Computed values

1. CCHC(C)CHCHCC adsorbed on Ru(0001) precovered with 3.9 O per nm², 1.02 nm² cell: optB88-vdW//rev-vdW-DF2 (remark: the same calculation in rev-vdW-DF2 missed its lab check on clean surfaces; the layer rearranges into a higher form than its reference, and a lower one may exist) formation energy referenced to gas-phase CH₄ and H₂ 9.82 eV, ΔE_ads relative to the clean surface (positive = weaker adsorption) 1.29 eV
2. CNH₂* on the Mo/N-terminated β-Mo₂N(001) surface: RPBE//rev-vdW-DF2 (remark: the same calculation in rev-vdW-DF2 missed its lab check) formation energy (gas-phase references: CH₄, NH₃, H₂) 1.30 eV
3. a-In-Zn-O (In:Zn = 2:1) containing an F_i defect, fluoride site in the -1 state, F bound to 3 In (2.13, 2.23, 2.44 Å), E_F at the CB edge, vs. ½F₂: HISS (remark: a learned potential made the glass; not checked against measurements; one site in one model) ΔE_f (charge -1) -3.50 eV
4. CH3CH2CHC adsorbed on Rh(111): optB88-vdW//rev-vdW-DF2 (remark: the same calculation in rev-vdW-DF2 missed its lab check) formation energy referenced to gas-phase CH₄ and H₂ 2.52 eV
5. O-vacancy defect near the interface of an amorphous HfO₂ film on amorphous In₃GaZn₂O₈, a-In₃GaZn₂O₈ side, 2.5 Å from interface 1, local coordination 3 In + 1 Zn, Fermi level at the valence band maximum of a-In₃GaZn₂O₈, O₂ molecule reference: r2SCAN (remark: one site in one model; not checked against measurements) ΔE_f, charge state +1 2.38 eV, ΔE_f, charge state 0 3.67 eV
6. N on O's site in amorphous Ga2O3, at an O site originally bonded to Ga at 1.86 Å, Ga at 1.86 Å, Ga at 1.91 Å, Fermi level at the conduction band minimum, against ½N2 and ½O2: HSE06 (remark: a learned potential made the glass; not checked against measurements, and a related check on crystals missed; one site in one model) ΔE_f (charge -1) 3.15 eV
7. N₂ interstitial in amorphous Ga-Zn oxide with a cation ratio of Ga:Zn = 1:1, at a void-edge site hosting molecular N₂ at q = 0, neither N coordinated to a metal, E_F = E_C, N₂ gas reference: HSE06 (remark: a learned potential made the glass; not checked against measurements; without dispersion; one site in one model) ΔE_f (charge 0) 1.46 eV
8. self-trapped holes (a peroxide at charge +2) in amorphous In-Ga-Zn oxide (In:Ga:Zn = 1:1:4), on atoms within a few Å of an O site at the top of the valence band, originally bonded to Zn at 1.87 Å, Zn at 1.94 Å, Zn at 1.96 Å, Fermi level at the conduction band minimum, against the perfect film: HSE06 (relaxed in HSE06) (remark: a learned potential made the glass; not checked against measurements, and a related check on crystals missed; one site in one model) ΔE_f (charge +2) 2.73 eV
9. C2 adsorbed on (100)-oriented CoSi with Co/Si termination after predeposition of 15.4 Si atoms/nm², simulation cell of 1.17 nm² in the surface plane: RPBE//rev-vdW-DF2 (remark: the same calculation in rev-vdW-DF2 missed its lab check on clean surfaces; the surface itself rearranges) formation energy referenced to gas-phase CH₄ and H₂ 4.42 eV, ΔE_ads relative to the clean surface (positive = weaker adsorption) -0.11 eV
10. NCCN/Mo(321): optB88-vdW//rev-vdW-DF2 (remark: the same calculation in rev-vdW-DF2 missed its lab check) formation energy (gas-phase references: NH₃, CH₄, H₂) 2.08 eV
11. SiBrN(CH3)2 adsorbed on Si-terminated tetragonal WSi2(112): rev-vdW-DF2 (remark: this method missed its lab check) formation energy w.r.t. CH₄(g), NH₃(g), SiH₄(g), HBr(g) and H₂(g) -0.62 eV
12. SiHI adsorbed on the (101̄2) facet of TaSi₂ with Si as the terminating layer: rev-vdW-DF2 (remark: this method missed its lab check) formation energy (gas-phase references: SiH₄, HI, H₂) -1.76 eV
13. H_i near the interface of Si₀.₇₅Ge₀.₂₅ pseudomorphically grown on Si(001), 1.3 Å into the Si0.75Ge0.25 from interface 1, bonded to 2 Si at charge +1, bonded to 1 Si at charge -1, Fermi level at the VBM of Si0.75Ge0.25, against H2 molecules: HSE06 (remark: one site in one model; not checked against measurements) ΔE_f, charge state 0 1.81 eV, ΔE_f, charge state -1 2.14 eV
14. O vacancy near the interface of HfO₂ on SiO₂ on Si(110), 0.9 Å into the amorphous HfO2 from interface 2, the first interface of SiO2 with HfO2, at a site bonded to 3 Hf, Fermi level at the VBM of Si, against O2 molecules: HISS (remark: one site in one model; a lower structure may be missing; not checked against measurements) ΔE_f, charge state +2 4.90 eV
15. CHCHCH adsorbed on the (111) facet of CoSi₂ with Si as the terminating layer: rev-vdW-DF2 (remark: this method missed its lab check) formation energy referenced to gas-phase CH₄ and H₂ 3.20 eV
16. Al(N(CH3)2)3Cl adsorbed on Al-terminated θ-CuAl2(001): rev-vdW-DF2 (remark: this method missed its lab check) energy of formation from Al(s), CH₄(g), NH₃(g), HCl(g) and H₂(g) 0.32 eV
17. Rh(C₂H₅)F₃ on the Al/Rh-terminated (110) surface of RhAl: r2SCAN+rVV10//rev-vdW-DF2 (remark: the same calculation in rev-vdW-DF2 missed its lab check) ΔE_form (ref. Rh(s), CH₄(g), HF(g), H₂(g)) -0.33 eV
18. near-interfacial V_O in model 2 of an amorphous SiO₂/InGaZnO₄ bilayer, both layers amorphous, layer: amorphous InGaZnO₄, distance from interface 2: 4.4 Å, bonded atoms: 1 Ga + 1 In + 1 Zn, Fermi level: VBM of a-InGaZnO₄, reference: O₂ molecules: HISS (remark: one site in one model; the defect moves or rebonds away from this site; not converged with the cell's size; a lower structure may be missing; not checked against measurements) ΔE_f, charge state +2 -4.10 eV
19. ScCp adsorbed on Al/Sc-terminated Al3Sc(111) precovered with 13.8 Al per nm², 1.16 nm² cell: RPBE//rev-vdW-DF2 (remark: the same calculation in rev-vdW-DF2 missed its lab check on clean surfaces) E_f [reference phases: Sc(s), CH₄(g), H₂(g)] 4.88 eV, ΔE_ads relative to the clean surface (positive = weaker adsorption) 0.20 eV
20. CN/Pt(111): RPBE//rev-vdW-DF2 (remark: the same calculation in rev-vdW-DF2 missed its lab check) formation energy (gas-phase references: CH₄, NH₃, H₂) 3.27 eV
21. F_O in low-density a-InGaZnO₄ (5.24 g/cm³), for E_F at the conduction band minimum and ½F₂ and ½O₂ reservoirs, at the oxygen site formerly bound to gallium at 1.82 and 1.89 Å and zinc at 2.03 Å: HSE06 (remark: a learned potential made the glass; not checked against measurements; one site in one model) ΔE_f (charge +1) -0.67 eV
22. CH₃NH on the silicon-terminated (021) surface of C49-phase TiSi₂ (lattice parameters a < c < b): rev-vdW-DF2 (remark: this method missed its lab check) formation energy (gas-phase references: CH₄, NH₃, H₂) -0.49 eV
23. interstitial Cl in amorphous In-Ga oxide (In:Ga = 1:5), at a site where it rests at charge -1 as a chloride ion, with Cl bonded to In at 2.55 Å, Ga at 2.65 Å, Fermi level at the conduction band minimum, against ½Cl2: DD-PBE0 (remark: a learned potential made the glass; not checked against measurements; one site in one model) ΔE_f (charge -1) -1.05 eV
24. an N vacancy near the interface of Si4O5N2 on Si(001), 2.1 Å into the amorphous Si4O5N2 from interface 1, at a site bonded to 3 Si, Fermi level at the VBM of Si, against N2 molecules: HSE06 (remark: one site in one model; the defect moves or rebonds away from this site; not converged with the cell's size; not checked against measurements) ΔE_f, charge state 0 3.68 eV
25. an interstitial N2 molecule in amorphous In-Ga-Zn oxide (In:Ga:Zn = 1:3:2), at a site beside a void where it rests at charge 0 as an N2 molecule, with N bonded to no metal, and N bonded to no metal, Fermi level at the conduction band minimum, against N2 gas: DD-PBE0 (remark: a learned potential made the glass; not checked against measurements; without dispersion; one site in one model) ΔE_f (charge 0) 1.22 eV
26. interstitial O₂ molecule in amorphous In-Ga-Zn oxide (In:Ga:Zn = 3:1:2), adjacent to a void, where the charge 0 state is a triplet O₂ molecule with no metal bound to either O, Fermi energy at the conduction band edge, relative to gaseous O₂: HSE06 (relaxed in HSE06) (remark: a learned potential made the glass; not checked against measurements, and a related check on crystals missed; without dispersion; one site in one model; includes a lasting rearrangement of the glass) ΔE_f (charge -2) -0.40 eV
27. H_i near the Si₃N₄/GaN interface, both polar faces of GaN, 1.8 Å into the amorphous Si3N4 from interface 2, the N face, (000-1), of GaN against Si3N4, bonded to 1 N at charge +1, bonded to 1 Si at charge -1, Fermi level at the VBM of GaN, against H2 molecules: HSE06 (remark: one site in one model; its depth differs with its charge; not checked against measurements) ΔE_f, charge state -1 3.25 eV
28. atomic oxygen adsorbed on NiAl(110) exposing both Al and Ni atoms: rev-vdW-DF2 (remark: this method missed its lab check) formation energy referenced to gas-phase H₂O and H₂ -0.79 eV
29. PO/Ir(211): RPBE//rev-vdW-DF2 (remark: the same calculation in rev-vdW-DF2 missed its lab check) formation energy (gas-phase references: H₂O, PH₃, H₂) -1.91 eV
30. O-vacancy defect near the interface of an amorphous Al₂O₃ film on amorphous In₃GaZn₂O₈, 0.4 Å from interface 1 in a-Al₂O₃, coordinated by 3 Al, E_F at the a-In₃GaZn₂O₈ VBM, chemical potential referenced to O₂ molecules: HSE06 (remark: one site in one model; not checked against measurements) ΔE_f, charge state +1 3.19 eV, ΔE_f, charge state 0 6.01 eV
31. Hf(MeCp)(NH2) adsorbed on Hf/N-terminated HfN(100): RPBE//rev-vdW-DF2 (remark: the same calculation in rev-vdW-DF2 missed its lab check; the program warned about an electronic state) ΔE_form (ref. Hf(s), CH₄(g), NH₃(g), H₂(g)) 5.48 eV
32. N on O's site in amorphous In-Zn oxide (In:Zn = 1:5), at an O site originally bonded to Zn at 1.93 Å, Zn at 1.99 Å, Zn at 2.04 Å, Zn at 2.07 Å, Fermi level at the conduction band minimum, against ½N2 and ½O2: r2SCAN (remark: a learned potential made the glass; not checked against measurements, and a related check on crystals missed; one site in one model; in a larger cell the conduction band may take its electrons) ΔE_f (charge +1) 4.88 eV, ΔE_f (charge -1) 4.61 eV